Simulation summary

We ran RPBE//rev-vdW-DF2 on the reaction SiH4* + Cl* → SiH3* + HCl* on Ni/Si-terminated NiSi(111) precovered with 6.9 Cl per nm² (1.16 nm² cell) (remark: the layer rearranges into a higher form than its reference, and a lower one may exist; the surface itself rearranges; DFT didn't follow the whole path) and found that its activation barrier from the separately adsorbed reactants is 1.61 eV. We ran rev-vdW-DF2 on the step H2O2* + Cl* → OOH* + HCl* on Mo(110) with a preadsorbed Cl coverage of 8.9 nm⁻² (1.12 nm² cell) (remark: this method missed its lab check on clean surfaces' barriers; an adsorbed state may be short-lived; only a state on top of the layer, and a chemisorbed one may have been missed; the saddle has no imaginary mode on a rigid slab; the layer rearranges into a higher form than its reference, and a lower one may exist; a reactant or product has no intact minimum) and found that its activation barrier from the separately adsorbed reactants is 0.60 eV. When the step *Co(acac)3 + *O → *Co(CH3C(O)CHC(CH2)O)(acac)2 + *OH on the (0001) facet of cobalt (acac: acetylacetonate) is calculated with r2SCAN+rVV10//rev-vdW-DF2 (remark: the same calculation in rev-vdW-DF2 missed its lab check; its magnetic state may differ from rev-vdW-DF2's; the barrier may be far too high, as the path may not begin at the reactant's lowest pose; only an estimate, as no saddle converged), the activation barrier from the separately adsorbed reactants is 0.87 eV. We ran RPBE//rev-vdW-DF2 on the reaction ZrBr4* + H* → ZrBr3* + HBr* on Al-terminated D023-ZrAl3(110) (remark: the path's real top is probably higher; only an estimate, as no saddle converged) and found that its activation barrier from the separately adsorbed reactants is 2.07 eV. When CH3CH(CH2)CH3 transfer from Al(CH3CH(CH2)CH3)3Cl* to RuCl3* forming Al(CH3CH(CH2)CH3)2Cl* and Ru(CH3CH(CH2)CH3)Cl3* on Al/Ru-terminated RuAl(110) is calculated with RPBE//rev-vdW-DF2, the activation barrier from the separately adsorbed reactants is 0.60 eV. When the surface step CH2C* + O* → CHC* + OH* on the (100) face of iridium is calculated with rev-vdW-DF2 (remark: this method missed its lab check; a stray imaginary mode, so a lower structure may lie near), the activation barrier from the separately adsorbed reactants is 0.99 eV. We ran rev-vdW-DF2 on the reaction CuCl* + H* → Cu* + HCl* on Al/Cu-terminated η2-CuAl(001) (axes b < c < a) (remark: this method missed its lab check; only an estimate, as no saddle converged) and found that its activation barrier from the separately adsorbed reactants is 1.89 eV. We ran rev-vdW-DF2 on the reaction MoBr4* + Si* → MoBr3* + SiBr* on Si-terminated tetragonal MoSi2(112) precovered with 16.9 Si per nm² (1.24 nm² cell) (remark: this method missed its lab check on clean surfaces' barriers; the surface itself rearranges; the layer rearranges into a lower form than its reference; an adsorbed state may be short-lived; the layer has a lower arrangement that the search missed) and found that its activation barrier from the separately adsorbed reactants is 0.39 eV. We ran optB88-vdW//rev-vdW-DF2 on the step HCOOH* + O* → HCOO* + OH* on Ru(10-15) with a preadsorbed O coverage of 8.9 nm⁻² (1.35 nm² cell) (remark: the same calculation in rev-vdW-DF2 missed its lab check on clean surfaces' barriers; the layer rearranges into a higher form than its reference, and a lower one may exist; the search may have missed a lower arrangement of the layer; a lower minimum lies just before the saddle; the top lies below the separated reactants or products) and found that its activation barrier from the separately adsorbed reactants is -0.04 eV. When the reaction HfCp2Cl2* + SiH3* → HfCp2Cl* + SiH3Cl* on Si-terminated HfSi(210) (axes b < c < a) is calculated with optB88-vdW//rev-vdW-DF2 (remark: the same calculation in rev-vdW-DF2 missed its lab check; only an estimate, as no saddle converged), the activation barrier from the separately adsorbed reactants is 1.21 eV. We ran r2SCAN+rVV10//rev-vdW-DF2 on the reaction Ni(CH2CHCH2)(Cp)* + H* → Ni(Cp)* + CH3CHCH2* on Al/Ni-terminated NiAl(110) precovered with 10.7 H per nm² (0.94 nm² cell) (remark: the same calculation in rev-vdW-DF2 missed its lab check on clean surfaces' barriers; the path may rise further; only an estimate, as no saddle converged) and found that its activation barrier from the separately adsorbed reactants is 0.30 eV. When the surface step CHC(O)CHC(O)O* + O* → CC(O)CHC(O)O* + OH* on the (100) face of rhodium is calculated with RPBE//rev-vdW-DF2, the activation barrier from the separately adsorbed reactants is 1.09 eV. When the reaction Al(N(CH3)2)3* + CuCl* → Al(N(CH3)2)3Cl* + Cu* on Al/Cu-terminated θ-CuAl2(101) is calculated with optB88-vdW//rev-vdW-DF2 (remark: the same calculation in rev-vdW-DF2 missed its lab check; the surface itself rearranges), the activation barrier from the separately adsorbed reactants is 1.18 eV. When the reaction Co(acac)* + H* → Co* + Hacac* on Co/Si-terminated CoSi2(110) (Hacac: acetylacetone (enol), acac: acetylacetonate) is calculated with RPBE//rev-vdW-DF2 (remark: the saddle is only one stage's, and another may be higher; DFT didn't follow the whole path), the activation barrier from the separately adsorbed reactants is 1.42 eV. When NH* + O* → OH* + N* on an Si/Ti-terminated Ti5Si3(0001) slab is calculated with RPBE//rev-vdW-DF2 (remark: the program warned about an electronic state; an adsorbed atom has sunk below the surface; a much lower path may exist), the activation barrier from the separately adsorbed reactants is 2.96 eV. We ran rev-vdW-DF2 on the step in which adsorbed Al(CH3)3 and adsorbed NiCl2 react to give adsorbed Al(CH3)3Cl and adsorbed NiCl on Al-terminated Ni2Al3(10-11) (remark: this method missed its lab check; further bonds break past the saddle) and found that its activation barrier from the separately adsorbed reactants is 0.67 eV. We ran RPBE//rev-vdW-DF2 on adsorbed MoI4 reacting with adsorbed H to give adsorbed MoI3 plus adsorbed HI on the Si-terminated (110) surface of Mo3Si precovered with 14.8 H per nm² (1.35 nm² cell) (remark: the layer rearranges into a higher form than its reference, and a lower one may exist; an adsorbed state may be short-lived; the barrier may be far too high, as the path may not begin at the reactant's lowest pose; only an estimate, as no saddle converged) and found that its activation barrier from the separately adsorbed reactants is 2.20 eV. When the reaction SiBr* + H* → HBr* + Si* on Si-terminated ZrSi2(021) (axes c < a < b) is calculated with RPBE//rev-vdW-DF2 (remark: only an estimate, as no saddle converged), the activation barrier from the separately adsorbed reactants is 1.75 eV. We ran optB88-vdW//rev-vdW-DF2 on the reaction of adsorbed TiF4 with adsorbed SiH3 to adsorbed TiF3 and adsorbed SiH3F on Si/Ti-terminated C54-TiSi2(131) (axes a < b < c) (remark: the same calculation in rev-vdW-DF2 missed its lab check) and found that its activation barrier from the separately adsorbed reactants is 1.04 eV. We ran r2SCAN+rVV10//rev-vdW-DF2 on the conversion of Ta(CH3)3(NH)Cl2* + H* to Ta(CH3)2(NH)Cl2* + CH4* on the N termination of ε-TaN(10-11) (remark: the same calculation in rev-vdW-DF2 missed its lab check; the path may rise further; a lower path, on which other bonds change too, may exist; only an estimate, as no saddle converged) and found that its activation barrier from the separately adsorbed reactants is 1.90 eV. We ran r2SCAN+rVV10//rev-vdW-DF2 on the reaction Pt(CH3)3(Cp)* + H* → Pt(CH3)2(Cp)* + CH4* on Pt(111) (remark: the same calculation in rev-vdW-DF2 missed its lab check) and found that its activation barrier from the separately adsorbed reactants is 1.48 eV.